First-principles data

DFT-r2SCAN predicts that orthorhombic BaMgS2 in #62 has a density of 3.73 g/cc, a formation energy with respect to competing phases of 27 meV/atom and a cohesive energy of the solid of 4.44 eV per atom.
r2SCAN+rVV10 gives La4AsO2 in Cmcm a density of 7.07 g/cc, a formation energy with respect to competing phases of 89 meV/atom, a cohesive energy of the solid of 5.89 eV per atom and an electronic DOS g(EF) of 0.44 per eV per atom.